Simulation summary

rutile TiO2 with 1 In for Ti and 1 V for Ti in 16 formula units, lowest arrangement found, stress-free, space group Cm, the ideal rutile cell's axes a ≤ b by PBEsol on r2SCAN+rVV10 geometries (remark: not checked against measurements) => mean Born effective charge of V along a 6.12 e, mean Born effective charge of V along b 6.12 e, mean Born effective charge of V along c 6.29 e, mean Born effective charge of O along a -2.96 e, mean Born effective charge of O along b -2.96 e, mean Born effective charge of O along c -3.54 e